First-principles data

- YScGa, (100) slab, thickness t ≈ 8 Å (ordered-cell indices), In substitution at the outermost Ga sites: GGA-PBEsol density of states within about 0.2 eV of the Fermi level 1.587 states/eV per atom
- CsCl-type iron monosilicide, Si-site Sn (Sn_Si), 1 out of 16: r²SCAN substitution energy 3.32 eV
- CsNa2CuS2 in I4/mmm, (100) surface, 4.9 Å film: SevenNet-0 (machine-learned potential) surface energy 0.22 J/m²
- MgSc2Au in P4/mmm, tetragonal, Mg-site Ag (Ag_Mg), x_Ag = 12.5%: r²SCAN lattice constant a 4.788 Å, lattice constant c 3.539 Å, mean distance from the doped site to its 14 nearest neighbours 3.180 Å, change in volume per atom -0.336 %
- trinickel aluminide in P63/mmc, hexagonal: GGA-PBEsol net moment 0.11 μB per atom [measured: Ni3Al (L12, Pm-3m): saturation moment per atom 0.0575 μB]
- Y3Sc2 in R-3m, rhombohedral, (11-20)-oriented surface, 5.1 Å slab: rMS-RPBEl work function 2.90 eV
- KCd4P3 in R-3m, Ga substituting for Cd (3-fold site), 1 in 16: GGA-PBEsol (remark: doubtful) substitution energy 0.15 eV
- SnSi3Ge4 in Fmm2, Bi substituting for Sn, 1 in 4: DFT-LDA (remark: doubtful: it includes the strain energy of another functional's geometry) substitution energy 0.95 eV
- Ba2HfO4 in I4/mmm, tetragonal, (001)-oriented surface, 13.3 Å slab: GGA-PBEsol surface energy 0.58 J/m²
- TiRuO3 in P21/m, (010) surface, 11.0 Å film: HSE mean distance to the nearest neighbour 1.929 Å, distance between the film's outermost nuclei 9.739 Å, shortest distance between two atoms 1.829 Å
- Sc2ZnAl3 in Pmm2, orthorhombic: SevenNet-0 (machine-learned potential) energy of formation -0.46 eV per atom
- nickel tantalate in P42/mnm, tetragonal, Ni-site Al (Al_Ni), 1 out of 4: HSE theoretical widest gap near the Fermi level 3.438 eV, theoretical gap between filled and empty levels 0.000 eV, net spin moment of the cell 5 μB, largest spin moment on one atom 1.742 μB
- YPd9In2 in P4/mmm, tetragonal: SOGGA density of states within about 0.4 eV of the Fermi level 0.743 states/eV per atom
- BaMgBi2 in P4/nmm, tetragonal, (100)-oriented surface, 9.3 Å slab: GGA-PBEsol work function 3.60 eV
- ordered Hf0.25Zr0.5Ti0.25SO in C2, monoclinic: HSE mean distance from S to its 3 nearest neighbours 2.564 Å
- K2PbZrTe4 in P2/m, neutral Pb vacancy, 32-atom cell, from the pure elements: HSE (remark: doubtful: it includes the strain energy of another functional's geometry) defect formation energy 2.81 eV
- Nb4W2Mo3 in P-3m1, trigonal: optB88-vdW (remark: doubtful: the average over energy may be far from the value at the Fermi level itself, and can even change the other way) density of states within about 0.4 eV of the Fermi level 0.573 states/eV per atom
- Ta5W2VC8 in Cm, monoclinic: HSE density of states within about 0.4 eV of the Fermi level 0.263 states/eV per atom
- K2Na2HgAs2 in R-3m: r2SCAN+D4+SOC mean electron mass 0.27 electron masses
- InSbTe2 in R3m, rhombohedral, (11-20)-oriented surface, 4.3 Å slab: GGA-PBEsol ionization potential 4.68 eV
- In4Se3S in P3m1, neutral In vacancy (site 4 of 4), 32-atom cell, from the pure elements: DFT-LDA (remark: doubtful: it includes the strain energy of another functional's geometry) defect formation energy 2.89 eV
- ZrNb2MoS8 in Pmm2, orthorhombic: HSE06+D3(BJ) density of states within about 0.4 eV of the Fermi level 0.218 states/eV per atom, spin polarisation near the Fermi level 32.53 %, largest spin moment on one atom 0.443 μB
- VPt3Zn2, (110) slab, ~8 Å thick ({110} of the parent tetragonal lattice), outermost Pt replaced by Pd: GGA-PBEsol density of states within about 0.2 eV of the Fermi level 0.591 states/eV per atom
- Sr2Pd2Zn3 in C2/m, monoclinic, neutral Zn monovacancy (V_Zn) (4-fold site), relative to the pure elements, supercell of 28 atoms: GGA-PBEsol defect formation energy 1.53 eV
- PdGeSe3 in C2/m, monoclinic: r2SCANh theoretical band gap 1.54 eV
- Ca2PtAs2, (001) film, about 10 Å thick (on the ordered crystal's own axes), with Sb for the outermost As: GGA-PBEsol density of states within about 0.2 eV of the Fermi level 0.501 states/eV per atom
- LaCoSb2 in P4/nmm, tetragonal, neutral La monovacancy (V_La), relative to the pure elements, supercell of 32 atoms: r²SCAN defect formation energy 4.35 eV
- Ca2Zn3 in P4/mbm, tetragonal, Ca-site Cd (Cd_Ca), 1 out of 12: r²SCAN density of states within about 0.4 eV of the Fermi level 0.493 states/eV per atom
- Au2AgZn4 in R-3m, rhombohedral: r2SCAN+SOC density of states within about 0.2 eV of the Fermi level 0.268 states/eV per atom
- TaFe2Ni9 in P4/mmm, tetragonal: N12 density of states within about 0.4 eV of the Fermi level 0.871 states/eV per atom, spin polarisation near the Fermi level -50.50 %, largest spin moment on one atom 2.885 μB
- B20 manganese monosilicide in P213, cubic, (001)-oriented surface, 4.5 Å slab: r²SCAN net moment 1.28 μB per atom
- SrAlNbO5 in C2/c, neutral Sr interstitial, 32-atom cell, from the pure elements: HSE defect formation energy 1.47 eV